Calculated properties

With PBEsol, we obtain for Fe2Co9Pd (P3m1) (-2% uniaxial strain along [0001]) a max. atomic spin moment m_s of 2.501 μ_B, an energy difference ΔE with respect to the unstrained lattice of 4.699 meV per atom and a uniaxial tensile stress (negative in compression) of -7.134 GPa.
With HISS, we obtain for Hf₂TiV₂Se₁₀ (P3̄m1, no. 164) a max. atomic spin moment m_s of 1.937 μ_B.